Simulation summary

When the reaction O-SiPh(OMe)2* + H2O → O-SiPh(OH)(OMe)* + MeOH (co-reactant's ligand exchange; following O-H* + SiPh(OMe)3 → O-SiPh(OMe)2* + MeOH; the grafted Si is bonded to one O of the surface) on hydroxylated (101) surface of α-cristobalite SiO₂, 4.9 OH nm⁻², all single silanols (1.63 nm² cell) is calculated with r2SCAN+rVV10, the difference in zero-point energy between the transition state and the adsorbed state is -0.09 eV, the ΔE_ZPE of the TS with respect to the separated reactants is 0.03 eV, the ZPE correction to the adsorption energy of the unreacted adsorbed state is 0.11 eV and the ΔZPE of reaction (separated reactants → separated products) is 0.06 eV. We ran r2SCAN+rVV10 on the reaction SiH3CH3(g) → SiH2CH3* + H* (dissociative adsorption) at two neighbouring atoms of a step's edge (bare Si and bare Si) on otherwise H-covered Si(001)-2×1 with unrebonded SB steps (4.73 nm² cell) and found that its difference in zero-point energy between the transition state and the adsorbed state is -0.04 eV, its ΔE_ZPE of the TS with respect to the separated reactants is -0.02 eV, its ZPE correction to the adsorption energy of the unreacted adsorbed state is 0.02 eV and its ZPE(product) − ZPE(separated reactants) is 0.05 eV. We ran r2SCAN+rVV10 on the reaction SiH3* → SiH2* + H* (decomposition of an adsorbed fragment; the group's H moves to a surface Si atom that is three or more bonds from its site, and its Si atom bonds to a surface Si atom that is two bonds from its site) at the two atoms of one dimer (Ge-SiH3 and Ge-H) on otherwise unpassivated Si(001)-(2×1) (2.36 nm² cell) (remark: a bare dimer is flat rather than buckled in some state) and found that its E_ZPE(TS) − E_ZPE(initial state) is -0.11 eV and its zero-point vibrational contribution to the energy of reaction is 0.01 eV.